Computed values

[r2SCAN] Ga6AlPAs6 (R3m), neutral vacant Ga site (site 3 of 6), calculated in a cell of 42 atoms: mean radial displacement of the defect's first coordination shell (positive outward) = -0.214 Å, greatest distance moved by any host atom = 0.220 Å
[PBEsol+SOC] UB2 (P6/mmm), Nb substituting for U, 1 in 12: substitutional energy = 0.31 eV
[r2SCAN] Y2AuZn3Ga4 intermetallic (P-4m2), neutral C at an interstitial site, calculated in a cell of 30 atoms: near-Fermi-level density of states (DOS, window half-width ≈ 0.4 eV) = 0.307 states/eV per atom
[r2SCAN+SOC] Ti3Te (titanium telluride) (Pm-3n), neutral B at an interstitial site, Ti-rich limit, 32-atom supercell (remark: doubtful: it includes the strain energy of another functional's geometry): formation energy = 1.77 eV
[PBEsol] TaTiFe (Imma): average volume per atom = 14.4 Å^3/atom
[PBEsol] Pt4Pd4Zn intermetallic (I4/mmm): average volume per atom = 14.6 Å^3/atom
[AM05] In6N2AsPSb2 (Cm): near-Fermi-level density of states (DOS, window half-width ≈ 0.4 eV) = 0.187 states/eV per atom
[HSE06] cubic perovskite BaNbO3, substitutional Gd impurity at the Nb site, 1 out of 7 (remark: doubtful): substitutional energy = -1.94 eV
[PBEsol] MnCo3Ga4 intermetallic (P4/mmm), (110) slab, 5.9 Å thin film: mean distance to the closest neighbouring atom = 2.435 Å, film thickness t from the outermost nuclear positions = 4.360 Å, shortest interatomic distance = 2.380 Å
[r2SCAN] Ag3InAl2Se6 (silver indium aluminum selenide) (I-4): ΔHf = -0.67 eV/atom
[HSE06] Ca3Ni2Ga3 (C2/m), (010) surface, 10.2 Å film: E_vac − EF = 3.48 eV
[HSE06] stannite Cu2ZnGeSe4 (I-42m) (remark: doubtful: it includes the strain energy of another functional's geometry): ΔHf = -0.49 eV/atom
[r2SCAN] GdCd3 intermetallic (P63/mmc): near-Fermi-level density of states (DOS, window half-width ≈ 0.2 eV) = 0.501 states/eV per atom, spin polarisation in the vicinity of the Fermi level = -13.51 %, maximum site-projected spin moment = 6.911 μ_B
[HSE06] tetragonal zircon BiVO4 (I41/amd), W substituting for V, 1 in 6 (remark: doubtful: it includes the strain energy of another functional's geometry): substitutional energy = 2.67 eV
[r2SCAN+rVV10] TaRhCoZn (I-4m2), neutral Zn-on-Rh antisite, 32-atom cell: near-Fermi-level density of states (DOS, window half-width ≈ 0.4 eV) = 0.435 states/eV per atom
[PET-OMat-S (machine-learned potential)] La3Al4Si6 (lanthanum aluminum silicide) (P-3m1), neutral vacant Al site (site 1 of 2), 52 atoms per supercell, pure elements as reference: formation energy = 1.63 eV
[HISS] Ni6Zn2N (nickel zinc nitride) (P4/mmm): near-Fermi-level density of states (DOS, window half-width ≈ 0.4 eV) = 0.371 states/eV per atom
[r2SCAN+rVV10] Sr3Ti2AlO9 (strontium titanium aluminum oxide) (P-3m1), neutral vacant O site (next to 2 Ti), calculated in a cell of 45 atoms: near-Fermi-level density of states (DOS, window half-width ≈ 0.4 eV) = 0.269 states/eV per atom
[r2SCAN] ZrNi5Al4 intermetallic (P4/mmm), (110) slab, 4.1 Å thin film: mean distance to the closest neighbouring atom = 2.446 Å, film thickness t from the outermost nuclear positions = 2.333 Å, shortest interatomic distance = 2.398 Å
[WC] Mg3Y3Cu2Ga intermetallic (P-62m): near-Fermi-level density of states (DOS, window half-width ≈ 0.4 eV) = 0.738 states/eV per atom
[PBEsol] MoNi3 (Pmmn), (001) surface, 4.4 Å film: E_vac − EF = 5.07 eV
[LDA] Li2MoOF5 (Cm): maximum site-projected spin moment = 0.821 μ_B
[r2SCAN] Co3Ag2Cu3 intermetallic (Cm), neutral vacant Co site (next to 5 Ag, 2 Co and 5 Cu), calculated in a cell of 24 atoms: mean radial displacement of the defect's first coordination shell (positive outward) = -0.014 Å, greatest distance moved by any host atom = 0.182 Å
[r2SCAN+rVV10] In2Al5As7 (indium aluminum arsenide) (Cm), substitutional Si impurity at the Al site (site 2 of 5), 1 out of 15 (remark: doubtful): substitutional energy = 2.08 eV